Computed values

## GaAs, point defect Y(Ga), charge 0, atom: Ga with 4 As at 2.43 to 2.46 Å, 4.1 Å from the defect
PBEsol ΔSCF on r²SCAN geometries results
remark: such values missed their lab check, which had only other elements; one k-point can split like atoms by about 0.3 eV
core-level Ga 2p binding-energy shift (relative to the perfect crystal): 0.00 eV

## GaN, V(Ga)–S(N) complex, charge -2, atom: Ga with 3 N at 1.92 to 1.94 Å and 1 S at 2.25 Å, 2.3 Å from the defect
HSE06 ΔSCF on r²SCAN geometries results
remark: such values missed their lab check, which had only other elements
core-level Ga 2p binding-energy shift (relative to the perfect crystal): -0.47 eV

## amorphous Ga-Zn oxide (Ga:Zn = 1:1), Ga atom (with a share of the trapped electrons; neighbours O at 1.88, 1.88 and 1.92 Å; nearest metal Ga at 2.48 Å; 4.72 Å from the defect) at an O vacancy holding one H (charge -1; as H on metal; the missing O was bonded to 2 Ga and 1 Zn; nearest metals Ga at 1.9 Å, Zn at 1.9 Å, Ga at 2.4 Å, Zn at 3.2 Å and Ga at 3.3 Å)
r²SCAN ΔSCF results
remark: not checked against measurements; a learned potential made the glass; metals trap two of the electrons, and in HSE06 such forms are almost never as stable as charge +1; without the cell's charged background, about 0.2 eV higher per unit of positive charge
core-level Ga 2p binding-energy shift (relative to its element's mean in the defect-free film): -0.75 eV

## SiO2 on InGaZnO4 (both amorphous), Ga atom (bonded to 3 O at 1.82 to 1.94 Å and 1 In at 2.59 Å; 1.5 Å from the defect's centre; 2.4 Å into the amorphous InGaZnO4 from the interface) at an O vacancy (charge 0; 1.3 Å into the amorphous InGaZnO4 from the interface) in a stack
r²SCAN ΔSCF on HSE06 geometries results
remark: atoms' shifts narrowly missed their lab check; one small model of the interface; includes a wider rearrangement of the stack
core-level Ga 2p binding-energy shift (relative to the mean line inside the amorphous InGaZnO4 without the defect): -0.93 eV

## pseudomorphic Al0.25Ga0.75N on GaN(0001), Ga atom (bonded to 1 H at 1.83 Å and 4 N at 1.99 to 2.04 Å; bonded to the added H; 6.1 Å into the Al0.25Ga0.75N from the interface at the N face (000-1) of GaN) at interstitial H (charge -1; 5.4 Å into the Al0.25Ga0.75N from the interface at the N face (000-1) of GaN) in a stack
PBEsol ΔSCF on HSE06 geometries results
remark: atoms' shifts narrowly missed their lab check; one small model of the interface; the alloy is an ordered stand-in; includes this model's interface dipole
core-level Ga 2p binding-energy shift (relative to the mean line inside the GaN without the defect): -0.58 eV
initial-state part of the Ga 2p shift (relative to the mean line inside the GaN without the defect): -0.58 eV
final-state (screening) part of the Ga 2p shift (relative to the mean line inside the GaN without the defect): 0.00 eV

## beta-Ga2O3 [C2/m, no. 12], V(O)–N(O) complex, charge -1, on the O site with 3 Ga at 1.84 to 1.94 Å and the O site with 4 Ga at 1.87 to 2.07 Å, atom: Ga with 4 O at 1.92 to 2.12 Å and 1 N at 1.94 Å, 1.9 Å from the defect
HSE06 ΔSCF on r²SCAN geometries results
remark: such values missed their lab check, which had only other elements
core-level Ga 2p binding-energy shift (relative to the same site in the perfect crystal): -0.50 eV
core-level Ga 2p binding-energy shift (relative to the mean over Ga's sites in the perfect crystal): -0.55 eV

## Al2O3/cation-terminated In0.5Ga0.5As(001), Ga atom (bonded to 3 As at 2.37 to 2.42 Å; 3.3 Å from the defect's centre; 3.9 Å into the In0.5Ga0.5As from the interface) at an As vacancy (charge +3; 1.9 Å into the In0.5Ga0.5As from the interface) in a stack
HSE06 ΔSCF results
remark: atoms' shifts narrowly missed their lab check; one small model of the interface; the alloy is an ordered stand-in; includes a wider rearrangement of the stack; a bond of the stack has broken
core-level Ga 2p binding-energy shift (relative to the same atom without the defect): 1.02 eV

## amorphous ternary oxide containing gallium and zinc in a mole ratio of 5 to 1, Ga atom (neighbours O at 1.82, 1.89, 1.91 and 1.92 Å; nearest metal Ga at 3.11 Å; 1.91 Å from the defect) at an O vacancy (charge +2; the missing O was bonded to 4 Ga; nearest metals Ga at 1.9 Å, Ga at 2.1 Å, Ga at 2.2 Å, Ga at 2.4 Å and Ga at 3.6 Å)
HSE06 ΔSCF on r²SCAN geometries results
remark: not checked against measurements; a learned potential made the glass; without the cell's charged background, about 0.2 eV higher per unit of positive charge
core-level Ga 2p binding-energy shift (relative to its element's mean in the defect-free film): 0.55 eV

## a-InGaZnO4 (cooling rate 270 K/ps), Ga atom (neighbours O at 1.84, 1.86, 2.01 and 2.13 Å; H at 1.65 Å; nearest metal Zn at 3.00 Å; 1.65 Å from the defect) at an O vacancy holding two H (charge +2; as one H on metal and a hydroxyl; the missing O was bonded to 2 In, 1 Ga and 1 Zn; nearest metals Ga at 1.7 Å, Zn at 2.2 Å, In at 2.3 Å, In at 2.3 Å and In at 3.7 Å)
HSE06 ΔSCF on r²SCAN geometries results
remark: not checked against measurements; a learned potential made the glass; without the cell's charged background, about 0.2 eV higher per unit of positive charge
core-level Ga 2p binding-energy shift (relative to its element's mean in the defect-free film): 0.58 eV

## non-crystalline In–Ga–Zn oxide with [In]:[Ga]:[Zn] = 4:1:1, Ga atom (neighbours O at 1.88, 1.88, 1.89, 1.98 and 2.07 Å; nearest metal In at 3.03 Å), quenched structure 1, no defects
LAK ΔSCF on r²SCAN geometries results
remark: not checked against measurements; a learned potential made the glass
core-level Ga 2p binding-energy shift (relative to its element's mean in the defect-free film): -0.21 eV

## Al2O3 on GaN(0001), Ga atom (bonded to 1 O at 1.90 Å and 3 N at 1.94 to 1.95 Å; 0.9 Å into the GaN from the interface at the Ga face (0001) of GaN) in a stack
HSE06 ΔSCF results
remark: atoms' shifts narrowly missed their lab check; one small model of the interface; the glass has partly ordered
core-level Ga 2p binding-energy shift (relative to the mean line inside the GaN): 0.21 eV

## diamond cubic Si [Fd-3m], Ga on Si's site next to Ge on Si's site, charge -1, atom: Ga with 3 Si at 2.38 Å and 1 Ge at 2.42 Å, part of the defect
HSE06 ΔSCF on r²SCAN geometries results
remark: such values missed their lab check, which had only other elements; one k-point can split like atoms by about 0.3 eV
core-level Ga 2p binding-energy shift (relative to Ga on Si's site at charge -1): 0.03 eV

## non-crystalline In–Ga–Zn oxide with [In]:[Ga]:[Zn] = 1:1:2, Ga atom (neighbours O at 1.81, 1.88 and 1.88 Å; H at 1.56 Å; nearest metal Zn at 2.71 Å; 1.56 Å from the defect) at interstitial H (charge -1; as H on metal; nearest metals Ga at 1.6 Å, Zn at 1.9 Å, Zn at 2.3 Å, In at 3.0 Å and Zn at 3.2 Å)
LAK ΔSCF on r²SCAN geometries results
remark: not checked against measurements; a learned potential made the glass; usually not the lowest form at this charge; includes a lasting rearrangement of the glass; without the cell's charged background, about 0.2 eV higher per unit of positive charge
core-level Ga 2p binding-energy shift (relative to its element's mean in the defect-free film): 0.18 eV

## Al2O3-covered Al0.25Ga0.75N(0001), Ga atom (bonded to 3 N at 1.94 Å; 2.0 Å from the defect's centre; 6.0 Å into the Al0.25Ga0.75N from the interface at the Ga face (0001) of Al0.25Ga0.75N) at an N vacancy (charge +1; 6.1 Å into the Al0.25Ga0.75N from the interface at the N face (000-1) of Al0.25Ga0.75N) in a stack
HSE06 ΔSCF results
remark: atoms' shifts narrowly missed their lab check; one small model of the interface; the glass has partly ordered
core-level Ga 2p binding-energy shift (relative to the mean line inside the Al0.25Ga0.75N without the defect): 0.65 eV

## sapphire (Al2O3), Ga(Al)–C(Al) complex, charge +1, atom: Ga with 6 O at 1.81 to 2.35 Å, part of the defect
r²SCAN ΔSCF results
remark: such values missed their lab check, which had only other elements
core-level Ga 2p binding-energy shift (relative to Ga on Al's site at charge 0): 0.38 eV
initial-state part of the Ga 2p shift (relative to Ga on Al's site at charge 0): 0.40 eV
final-state (screening) part of the Ga 2p shift (relative to Ga on Al's site at charge 0): -0.02 eV

## amorphous In-Ga-Zn oxide (In:Ga:Zn = 1:2:1), Ga atom (neighbours O at 1.82, 1.85 and 1.86 Å; H at 1.65 Å; nearest metal Ga at 2.98 Å; 1.65 Å from the defect) at an O vacancy holding one H (charge +1; as H on metal; the missing O was bonded to 1 In and 2 Ga; nearest metals Ga at 1.8 Å, In at 1.9 Å, Ga at 2.2 Å, Ga at 3.6 Å and Ga at 3.7 Å)
LAK ΔSCF on r²SCAN geometries results
remark: not checked against measurements; a learned potential made the glass; includes a lasting rearrangement of the glass; without the cell's charged background, about 0.2 eV higher per unit of positive charge
core-level Ga 2p binding-energy shift (relative to its element's mean in the defect-free film): -0.01 eV